Calculated properties

At the PBEsol level, the (11-20) surface of SiSn (P63/mmc) (7.6 Å film) shows a surface energy γ of 0.74 J m-2.

At the PBEsol level, a neutral Ge-site vacancy (site 1 of 5) in SiGe$_5$N$_8$ (Pm) (28-atom cell) shows a total spin moment per cell of 4 μB and a maximum spin magnetic moment on a single atom of 0.370 μB.

According to PBE+D3(BJ), a neutral S-site vacancy (site 2 of 3) in HfZrS$_3$Se (P3m1) (24-atom cell) (remark: doubtful: the moment doesn't fit the electron count, so bands are partly filled on this k-mesh) has a total spin moment per cell of 1.115 μB and a maximum spin magnetic moment on a single atom of 0.121 μB.

According to r2SCAN, a Hg$_3$SeTe$_2$(100) slab (I$\bar{4}$m2) (9.0 Å film) has a mean NN distance of 2.701 Å, a height difference between the highest and lowest nuclei in the film of 7.443 Å and a minimum nearest-neighbour distance of 2.604 Å.

According to LDA, a neutral O interstitial in NiAs-type SnCu (P63/mmc) (32-atom cell) has a maximum host-atom displacement Δr$_{max}$ of 0.379 Å.

According to PBEsol, Sb incorporated on the Sn sublattice (site 2 of 2) in Sn$_3$GeO$_8$ (Cmmm) (1 in 6) has a unit-cell edge length a of 6.639 Å, a b of 6.677 Å, a lattice parameter c of 6.319 Å, an average of the 6 shortest interatomic distances from the doping site of 2.065 Å and a volumetric strain based on volume per atom of 1.613 %.

According to PBEsol, the (110) surface of LaPtGe (I41md) (4.6 Å film) has a WF of 3.09 eV.

According to PBE, the (10-10) surface of AlGa5N6 (P31m) (14.4 Å film) has an ionization potential of 5.90 eV.